Simulation summary

Calculations on SiO* on Mo(111) with rev-vdW-DF2 (remark: this method missed its lab check on binding energies) yield a G<sub>ads</sub> (harmonic), 10 Pa, 200 °C of -2.90 eV, a G<sub>ads</sub> (harmonic), 10 Pa, 300 °C of -2.66 eV and a G<sub>ads</sub> (harmonic), 10 Pa, 400 °C of -2.41 eV.

With RPBE//rev-vdW-DF2, we obtain for RuO4 adsorbed on Ru(10-11) (remark: the same calculation in rev-vdW-DF2 missed its lab check on binding energies; some starts fell apart, so it may be short-lived) a G<sub>ads</sub> (harmonic), 10 Pa, 200 °C of -3.11 eV, a G<sub>ads</sub> (harmonic), 10 Pa, 300 °C of -2.85 eV and a G<sub>ads</sub> (harmonic), 10 Pa, 400 °C of -2.60 eV.

With optB88-vdW//rev-vdW-DF2, we obtain for CH2CHCHCO adsorbed on Rh(211) (remark: the same calculation in rev-vdW-DF2 missed its lab check on binding energies) a G<sub>ads</sub> (harmonic), 10 Pa, 200 °C of -1.58 eV, a G<sub>ads</sub> (harmonic), 10 Pa, 300 °C of -1.28 eV and a G<sub>ads</sub> (harmonic), 10 Pa, 400 °C of -0.98 eV.

With r²SCAN+rVV10//rev-vdW-DF2, we obtain for N<sub>2</sub> on the Mo/Si-terminated (110) surface of tetragonal MoSi<sub>2</sub> (remark: the same calculation in rev-vdW-DF2 missed its lab check on binding energies) a G<sub>ads</sub> (harmonic), 10 Pa, 200 °C of 0.09 eV, a G<sub>ads</sub> (harmonic), 10 Pa, 300 °C of 0.31 eV and a G<sub>ads</sub> (harmonic), 10 Pa, 400 °C of 0.53 eV.